First-principles data

At the r²SCAN level, ThSi2-type YSi₂ (I4₁/amd) shows a magnetic moment of 0.00 Bohr magnetons per atom. According to r²SCAN+U, K2V3O8 (P4bm) has an elastic shear modulus of 19 GPa and an E-modulus of 50 GPa. At the r²SCAN level, the (011) surface of BaSn2O5 (Pnma) shows an E_surf of 0.89 J/m^2. According to r²SCAN+U, ErCrF₆ (Fm-3m) has a K0 of 102 GPa. At the BEEF-vdW, on RPBE's structures level, the (01-11) Ni₂Ga₃ surface (P-3m1) (slab: large) shows an adsorption energy ΔE_H calculated with the BEEF-vdW functional of 0.07 eV, a CO adsorption energy (BEEF-vdW) of -1.07 eV and a ΔE_H* − ΔE_CO* (BEEF-vdW) of 1.14 eV. According to HSE06+D3, NaZn₂InTe₄ (I-42m) has a magnetic moment of 0.00 Bohr magnetons per atom. At the r²SCAN+rVV10 level, Cu2CdSnTe3S (Cm) shows a ρ of 5.88 g/cm3, an E_compound − E_competing phases of 32 meV per atom and an E_coh of 3.25 eV atom⁻¹. At the r²SCAN level, MgHfBi (I4/mmm) shows a K0 of 66 GPa. According to the study of a defect (r²SCAN, against HSE06's band edges, with one trapped carrier's self-interaction removed), interstitial Li in Y3Ga5O12 (Ia-3d) has a defect formation energy E_f (EF at midgap, most favorable chemical potentials) of 0.87 eV and an energy to form the interstitial from its elemental reservoir at a mid-gap Fermi level of -0.70 eV. According to DD-r²SCANH with spin-orbit coupling, PtSnSe (P2₁3) has a computed energy gap of 0.75 eV. According to r²SCAN, BaTa₄O₆ (P4/mmm) has a ρ of 11.10 g/cm3, an E_compound − E_competing phases of 18 meV per atom, an E_coh of 7.30 eV atom⁻¹ and a DOS at the Fermi level of 0.17 per eV per atom. At the derived from a search for surface states (r²SCAN) level, InGa3N4 (Cm) (remark: may differ on a face or cut of like energy) shows a semilocal Eg(surface)/Eg(bulk) of 50 %.